Fe4Ni (Fmmm) was studied in PET-OMat-S (machine-learned potential), where its formation energy equals 0.00 eV per atom.
Within DFT-PBEsol, WMoN (P2/m) (remark: doubtful: it includes the strain energy of another functional's geometry) is found to have a formation energy of -0.31 eV per atom.